Computed values

tantalum tungsten zirconium carbide (TaWZr2C4) (P2/m, #10)
functional: HSE
heat of formation: -0.71 eV per atom

ZrScV10 intermetallic (C2/m, #12)
functional: r²SCAN
avg. NN distance at the Sc site (14 neighbors): 2.921 Å

ordered K0.5Li2.5Bi (P3m1, #156)
functional: r²SCAN
heat of formation: -0.58 eV per atom

lutetium scandium indium sulfide (LuScIn4S8) (C2/m, #12), under biaxial strain of -3% in the (010) plane
functional: HISS
average volume per atom: 23.0 Å³/atom

barium calcium telluride (Ba2CaTe3) (P-3m1, #164)
functional: DFT-LDA
lowest q = 0 optical phonon frequency ν_opt (minus sign if imaginary): 61.21 1/cm

HfRhCuZn intermetallic (I-4m2, #119)
functional: DFT-LDA
heat of formation: -0.44 eV per atom

niobium tin platinum telluride (NbSn2PtTe8) (P2/m, #10)
functional: optPBE-vdW
N(E) within ~0.4 eV of EF: 0.635 states/eV per atom

tungsten titanium vanadium carbide (W3TiV2C6) (P3m1, #156)
functional: optPBE-vdW
average volume per atom: 10.1 Å³/atom